Calculations on CaPt<sub>2</sub>SnZr in I-4m2 with r²SCAN yield a density of states within about 0.2 eV of the Fermi level of 0.568 states/eV per atom. With HSE, we obtain for Ca<sub>2</sub>F<sub>2</sub>Te in I4/mmm (remark: doubtful: it includes the strain energy of another functional's geometry) a formation energy of -3.14 eV per atom. Calculations on Zn3InSnSe2 in R-3m with HSE yield a density of states within about 0.2 eV of the Fermi level of 0.148 states/eV per atom. With r2SCAN+SOC, we obtain for AsI<sub>6</sub>Li<sub>2</sub>Tl in R-3 (ε_[0001] = +2%, uniaxial) a computed band gap of 1.84 eV. With SCAN+rVV10, we obtain for GePb<sub>2</sub>Se<sub>8</sub>Si in C2/m a computed band gap of 0.00 eV. Calculations on LaS<sub>4</sub>Sc<sub>3</sub> in Pm-3m (under biaxial strain of -0.75% in the (001) plane) with GGA-PBEsol yield a volume of 19.1 Å³ per atom. With Stillinger-Weber (force field), we obtain for Cd<sub>3</sub>S<sub>2</sub>Te<sub>2</sub>Zn in P3m1 (at a pressure of 4.5 GPa) (remark: without LO-TO splitting) a highest zone-center phonon of 432 cm⁻¹. With PET-OMat-S+D3(BJ) (machine-learned potential), we obtain for AlAs<sub>3</sub>Ga<sub>3</sub>P in P3m1 (under biaxial strain of -1% in the (0001) plane) an energy relative to the unstrained cell of 2.356 meV/atom and a mean in-plane stress, positive in tension of -1.731 GPa.